Q: What does DFT-PBEsol give for germanium carbide in No. 166 (+1.2% (0001) biaxial strain)?
A: The bulk modulus K is 148 GPa.

Experiment gives BN (cubic, F-43m) at ambient pressure a bulk modulus of 369 GPa.
Q: What does DFT-PBEsol give for boron nitride in No. 216 (P = 4 GPa)?
A: The bulk modulus K is 400 GPa.